Relaxed structures from a DFT study of interstitial H near the interface of nitrided SiO2 on Si(110)

They can include metastable forms and reference structures, such as a clean host or a free molecule. Learned potentials proposed many of the starting structures, and made any amorphous part.

A periodic cell (H9N16O136Si310, charge -1), relaxed in HSE06:
471
Lattice="10.8886 11.5491 0 -10.8886 11.5491 0 -0.726 -0.4287 31.4864" pbc="T T T"
Si 1.343 7.785 0.543
Si 1.348 19.31 0.535
Si 2.486 5.622 0.675
Si 2.566 17.204 0.652
Si 6.701 7.486 0.941
Si -8.061 9.518 0.895
Si 2.83 9.539 0.889
Si -4.335 11.319 0.934
Si -3.142 13.312 0.86
Si -2.904 17.052 0.937
Si -2.87 5.526 1.005
Si -4.176 7.487 0.963
Si -9.619 11.335 0.989
Si 6.572 11.31 0.988
Si 1.308 11.386 0.957
Si 7.79 13.293 0.982
Si 2.462 13.469 0.998
Si 1.031 3.81 1.054
Si -2.896 9.45 1.058
Si 7.999 9.436 1.067
Si -8.525 13.43 1.068
Si 1.131 15.403 1.056
Si -4.377 15.246 1.161
Si 6.566 15.261 1.229
Si -0.076 7.628 2.622
Si -0.078 19.154 2.608
Si 3.807 5.692 2.727
Si -1.552 13.33 2.684
Si 3.851 17.248 2.725
Si -1.549 1.768 2.778
Si 5.295 7.519 2.84
Si -1.504 17.249 2.81
Si -1.489 5.726 2.867
Si -5.571 7.532 2.863
Si -6.911 9.464 2.909
Si -1.488 9.512 2.914
Si 3.973 9.467 2.909
Si -5.658 11.419 2.876
Si -0.116 11.439 2.858
Si 5.232 11.415 2.905
Si -7.086 13.314 2.942
Si 3.822 13.322 2.936
Si -0.241 15.288 2.907
Si -1.493 21.03 2.927
Si -0.133 22.959 2.896
Si -0.264 3.745 2.954
Si -5.782 15.283 2.978
Si 5.136 15.284 3.019
Si 2.5 5.668 4.695
Si 1.156 7.591 4.666
Si 7.992 13.349 4.727
Si -2.897 13.357 4.661
Si -2.893 17.222 4.736
Si 2.513 17.214 4.676
Si 1.156 19.126 4.654
Si 1.168 3.721 4.802
Si -2.892 5.682 4.772
Si -4.254 7.579 4.795
Si 6.62 7.563 4.776
Si -8.361 9.481 4.761
Si -2.892 9.502 4.802
Si 2.525 9.49 4.759
Si 7.984 9.486 4.806
Si -9.714 11.411 4.833
Si -4.247 11.437 4.755
Si 1.171 11.425 4.815
Si 6.641 11.43 4.78
Si -4.267 15.29 4.769
Si 1.167 15.271 4.783
Si 6.633 15.291 4.812
Si -8.381 13.336 4.87
Si 2.513 13.342 4.855
Si 3.884 5.655 6.624
Si -0.199 7.585 6.626
Si -1.56 13.36 6.625
Si 3.885 17.204 6.619
Si -0.197 19.129 6.617
Si -1.555 1.805 6.669
Si -0.195 3.731 6.706
Si -1.549 5.658 6.697
Si -5.64 7.578 6.687
Si 5.245 7.577 6.679
Si -6.995 9.502 6.679
Si -1.56 9.503 6.727
Si 3.892 9.505 6.678
Si -5.623 11.425 6.683
Si -0.209 11.427 6.707
Si 5.263 11.425 6.698
Si 10.679 11.417 6.722
Si -6.976 13.355 6.738
Si 3.912 13.358 6.733
Si -5.622 15.288 6.691
Si -0.195 15.282 6.687
Si 5.268 15.29 6.715
Si -1.553 17.204 6.671
Si -1.564 21.042 6.726
Si 1.173 3.73 8.608
Si -2.913 5.661 8.619
Si 2.525 5.658 8.556
Si -4.285 7.577 8.611
Si 1.164 7.583 8.56
Si 6.602 7.577 8.603
Si -8.364 9.506 8.594
Si -2.926 9.501 8.639
Si 2.522 9.509 8.591
Si 7.963 9.499 8.64
Si -9.721 11.43 8.624
Si -4.28 11.428 8.62
Si 1.166 11.436 8.614
Si 6.609 11.427 8.631
Si -8.355 13.353 8.644
Si -2.921 13.356 8.563
Si 2.534 13.355 8.639
Si 7.968 13.354 8.593
Si -4.274 15.287 8.606
Si 1.171 15.28 8.595
Si 6.615 15.287 8.626
Si -2.913 17.21 8.6
Si 2.526 17.207 8.551
Si 1.163 19.13 8.555
Si -1.553 1.805 10.51
Si -0.192 3.731 10.516
Si -1.551 5.661 10.54
Si 3.875 5.66 10.485
Si -5.655 7.583 10.517
Si -0.192 7.587 10.505
Si 5.233 7.584 10.511
Si -7.012 9.506 10.519
Si 3.874 9.508 10.516
Si -11.085 11.43 10.538
Si -0.198 11.432 10.528
Si -1.556 13.355 10.489
Si -5.649 15.285 10.51
Si -0.193 15.281 10.504
Si 5.238 15.286 10.523
Si -1.553 17.21 10.525
Si 3.874 17.209 10.485
Si -0.192 19.135 10.502
Si -1.558 9.508 10.553
Si -5.647 11.427 10.551
Si 5.24 11.427 10.557
Si -7.001 13.354 10.565
Si 3.886 13.355 10.563
Si -1.558 21.056 10.554
Si 1.162 3.726 12.431
Si 2.515 5.664 12.406
Si -4.289 7.593 12.43
Si 1.155 7.59 12.441
Si 6.598 7.594 12.424
Si -8.364 9.514 12.446
Si 2.522 9.515 12.442
Si -2.933 13.349 12.401
Si 7.955 13.348 12.416
Si -4.281 15.278 12.412
Si 1.16 15.275 12.422
Si 6.607 15.278 12.421
Si -2.934 17.218 12.441
Si 2.514 17.213 12.405
Si 1.155 19.139 12.439
Si -2.933 5.668 12.455
Si -2.923 9.509 12.479
Si 7.965 9.51 12.479
Si -9.727 11.433 12.459
Si -4.286 11.431 12.482
Si 1.158 11.434 12.45
Si 6.601 11.432 12.486
Si -8.36 13.346 12.491
Si 2.526 13.347 12.487
Si -1.605 1.781 14.345
Si -0.273 3.72 14.288
Si 3.916 5.664 14.292
Si 5.254 7.611 14.345
Si 3.908 9.543 14.346
Si -1.606 13.331 14.333
Si -5.666 15.264 14.303
Si -0.274 15.27 14.279
Si 5.221 15.264 14.307
Si 3.915 17.213 14.293
Si -1.583 5.667 14.386
Si -5.634 7.609 14.351
Si -0.215 7.593 14.373
Si -6.978 9.543 14.352
Si -1.566 9.519 14.41
Si -11.107 11.434 14.362
Si -0.221 11.434 14.354
Si -7.007 13.33 14.431
Si 3.878 13.331 14.429
Si -1.583 17.217 14.372
Si -0.214 19.143 14.371
Si -1.566 21.069 14.408
Si -5.597 11.432 14.458
Si 5.288 11.433 14.459
Si 1.111 3.736 16.142
Si 2.486 5.63 16.132
Si 1.105 15.289 16.135
Si 2.486 17.18 16.133
Si -4.215 7.636 16.231
Si 1.264 7.615 16.202
Si 6.676 7.637 16.223
Si -8.353 9.578 16.244
Si 2.532 9.576 16.236
Si -4.312 15.248 16.193
Si 6.578 15.248 16.195
Si 1.268 19.167 16.199
Si -2.983 5.648 16.293
Si -9.819 11.422 16.323
Si 1.068 11.423 16.313
Si -2.952 13.345 16.271
Si 7.937 13.345 16.28
Si -8.477 13.362 16.295
Si 2.407 13.366 16.291
Si -2.984 17.198 16.278
Si -2.823 9.522 16.412
Si 8.065 9.524 16.407
Si -4.284 11.387 16.465
Si 6.603 11.389 16.463
Si 3.911 5.644 17.947
Si -5.694 7.576 18.002
Si 5.2 7.572 17.993
Si 3.909 17.195 17.951
Si -1.462 17.276 18.049
Si -0.173 3.78 18.066
Si -1.462 5.712 18.066
Si -0.005 7.512 18.135
Si -5.686 15.262 18.071
Si -0.181 15.338 18.058
Si 5.208 15.27 18.07
Si 0.002 19.071 18.132
Si -1.578 1.882 18.173
Si -7.12 9.394 18.234
Si 3.775 9.393 18.218
Si -7.167 13.329 18.231
Si 3.723 13.34 18.223
Si -1.58 13.434 18.164
Si -0.273 -0.054 18.305
Si -5.823 11.455 18.335
Si -0.275 11.496 18.293
Si 5.061 11.46 18.326
Si -1.415 9.39 18.367
Si -1.417 20.943 18.361
O 0.909 3.971 19.305
O 0.903 15.54 19.293
O -4.596 15.564 19.3
O 6.305 15.582 19.29
H -2.44 1.95 19.385
O 3.184 5.827 19.411
O -8.159 8.924 19.439
O 2.736 8.909 19.416
H -2.447 13.498 19.373
O 3.18 17.374 19.414
O -4.998 7.496 19.482
O 5.888 7.487 19.477
O -10.207 11.8 19.607
O 0.691 11.815 19.58
O -1.827 5.934 19.681
N 0.64 7.1 19.746
O -2.275 9.043 19.734
O -1.846 17.518 19.657
N 0.639 18.662 19.748
O -2.285 20.601 19.723
O 5.598 11.965 19.849
O -5.286 11.959 19.862
N -7.757 12.949 19.884
N 3.132 12.975 19.876
Si 1.838 8.085 20.511
Si 1.839 19.635 20.533
Si -9.253 12.594 20.635
Si 1.631 12.619 20.613
Si -0.618 6.347 20.721
Si -0.635 17.911 20.703
Si -6.303 12.838 20.826
Si 4.589 12.852 20.815
Si 1.025 3.921 20.927
Si 0.999 15.484 20.918
Si -4.934 15.591 20.891
Si 5.971 15.606 20.884
Si 3.42 5.696 21.011
Si 3.416 17.238 21.014
Si -5.004 7.148 21.055
Si 5.885 7.149 21.05
O -5.983 14.399 21.095
O 4.925 14.411 21.077
Si -2.37 20.037 21.249
O 0.89 2.347 21.281
N -5.729 5.558 21.306
Si -2.365 8.471 21.257
O 1.088 9.256 21.35
O 0.863 13.908 21.257
N -5.727 17.106 21.309
O 2.486 4.441 21.434
O 2.459 15.998 21.434
O 1.095 20.789 21.403
O -3.485 7.333 21.491
O -3.489 18.899 21.489
N -0.239 4.899 21.596
N -0.289 16.449 21.564
O -3.583 3.592 21.68
N 2.806 7.179 21.665
O -1.074 7.582 21.675
O -3.608 15.104 21.69
N 2.813 18.722 21.675
O -1.081 19.144 21.664
O -5.761 8.296 21.912
O 5.123 8.297 21.903
O -8.911 11.653 21.889
O 1.963 11.679 21.868
O -2.611 9.779 22.148
O 8.29 9.797 22.139
O -6.245 12.207 22.302
O 4.648 12.227 22.288
O -2.675 12.467 22.322
O 8.216 12.493 22.26
Si -9.191 10.216 22.536
Si 1.68 10.235 22.486
Si -3.108 2.451 22.758
Si -7.101 8.108 22.799
Si 3.771 8.141 22.773
Si -3.13 13.979 22.782
O 3.051 9.562 23.008
O -7.825 9.527 23.065
Si -2.863 11.031 23.114
Si 8.03 11.072 23.075
Si -0.972 16.097 23.129
Si -0.897 4.518 23.163
O -1.738 3.12 23.329
O -1.777 14.682 23.341
O -2 17.249 23.609
O -1.905 5.676 23.659
O -10.212 10.424 23.735
O 0.632 10.41 23.664
O -4.372 11.042 23.711
O 6.529 11.072 23.678
Si -5.404 12.294 23.684
Si 5.493 12.327 23.671
O -4.449 13.648 23.725
O 6.465 13.672 23.696
O 0.364 16.076 24.031
O 0.454 4.452 24.066
O -6.681 7.518 24.247
O 4.155 7.596 24.248
O -1.85 10.86 24.349
O 9.059 10.949 24.3
O -4.155 6.814 24.54
O -4.226 18.415 24.487
Si -0.358 10.594 24.896
O -6.492 12.187 24.885
O 4.408 12.223 24.854
Si -2.818 17.736 24.927
Si -0.373 22.212 24.912
Si -2.75 6.126 24.976
Si -5.587 6.912 25.298
Si 5.268 7.029 25.288
O 0.622 18.444 25.326
O 0.759 6.77 25.422
Si 0.815 16.821 25.383
Si 0.893 5.139 25.455
O 4.756 5.574 25.712
O -1.867 7.242 25.74
O 2.308 16.385 25.693
O 4.822 16.997 25.7
O -1.969 18.88 25.684
O 0.026 0.427 25.773
H -3.025 4.969 25.833
O -0.239 9.257 25.801
O 0.05 11.9 25.754
H -3.087 16.592 25.806
O 2.365 4.601 25.864
O -0.337 20.899 25.858
Si -0.493 19.315 26.148
Si -0.386 7.69 26.166
O -5.88 10.129 26.337
O 4.976 10.188 26.33
Si -6.758 11.457 26.311
Si 4.203 11.6 26.342
O -0.265 4.685 26.493
Si 3.694 16.193 26.534
O -0.279 16.336 26.476
Si 3.802 4.702 26.638
O -5.37 7.717 26.702
O 5.522 7.798 26.697
O -8.272 10.998 26.714
O 4.128 14.684 26.689
O 2.674 11.176 26.78
O -6.233 14.883 26.848
Si -0.431 12.334 27.235
Si -0.435 0.774 27.286
Si -5.262 9.141 27.442
Si 5.607 9.232 27.445
O -1.91 11.666 27.388
O 8.978 11.673 27.44
O -0.498 13.921 27.427
O -6.218 12.399 27.492
O 4.893 12.486 27.456
O -0.431 2.344 27.595
O -3.735 9.628 27.679
O 7.129 9.701 27.721
O -0.339 19.023 27.729
O -0.237 7.479 27.762
H 6.21 14.844 27.776
Si -0.197 15.459 27.813
Si -0.202 3.907 27.893
O 3.484 16.95 27.972
O 3.554 5.342 28.107
Si -6.055 13.867 28.098
Si 5.014 14.018 28.067
Si -8.985 10.671 28.15
Si 1.938 10.798 28.178
O -10.257 11.642 28.302
O 0.626 11.728 28.308
O -9.398 9.133 28.405
O 1.507 9.245 28.41
Si -2.683 10.638 28.362
Si 8.238 10.628 28.428
O 1.251 4.197 28.511
O 1.258 15.635 28.455
O -1.285 4.52 28.918
O -6.074 9.176 28.873
O 4.785 9.224 28.871
O -1.284 16.059 28.857
Si 0.655 19.383 28.949
Si 0.728 7.926 28.974
O -1.543 9.727 29.046
O -4.698 13.822 28.976
O -1.513 21.194 29.024
Si 2.308 5.243 29.142
O -7.253 14.28 29.082
O 3.785 14.546 29.06
Si 2.315 16.711 29.067
O 1.658 18.176 29.223
O 1.782 6.75 29.275
O -7.92 10.998 29.344
O 2.981 11.076 29.402
O -3.454 11.536 29.462
O 5.804 13.328 29.518
O -2.566 2.484 29.721
O 7.645 11.453 29.666
O -2.297 13.927 29.799
Si -3.639 13.064 29.968
Si -6.883 9.958 30.055
Si 4.01 10.002 30.076
Si 7.194 12.946 30.135
Si -1.753 15.379 30.238
Si -1.851 3.809 30.254
N -0.081 8.051 30.512
H -8.155 12.53 30.522
H 2.942 12.588 30.514
N -0.101 19.543 30.512
Si -1.195 9.358 30.571
Si -7.457 14.666 30.635
Si 3.57 14.754 30.621
Si -1.203 20.859 30.568
N 2.633 4.655 30.723
N 2.652 16.233 30.689
O 3.113 9.044 31.047
O -5.898 10.831 30.99
O -2.812 16.334 31.004
O -2.772 4.858 31.072
O -7.756 9.028 31.064
O 5.013 10.787 31.053
O -0.627 3.329 31.191
H -5.757 7.086 31.23
H 5.12 7.113 31.208
O -0.536 10.681 31.249
N -8.246 13.282 31.198
N 2.806 13.34 31.184
O -0.504 15.062 31.183
O -2.574 8.951 31.282
O -6.012 14.92 31.291
O -2.582 20.457 31.282
O -0.541 22.177 31.257
O 4.912 15.139 31.418
